Q: What does DFT-LDA give for N3 Na1 (R-3m)?
A: The conduction-band effective mass is 1.41 mₑ.

Q: What does r²SCAN give for LiPt (P-6m2) (remark: doubtful)?
A: The D(E) averaged from about 0.2 eV below to about 0.2 eV above EF is 0.285 states/eV per atom.